DFT-HSE06 predicts that MnIrSi2 (space group C2/m) has a bulk modulus of 276 GPa. SevenNet-0 (machine-learned potential) gives Ti4InGeC2 (space group No. 187) a bulk modulus of 135 GPa. DFT-r2SCAN predicts that Cs2Hg3Sn2S8 (space group P-1) has a bulk modulus of 16 GPa. DFT-r2SCAN gives Nb2VCr (space group No. 5) a bulk modulus of 193 GPa.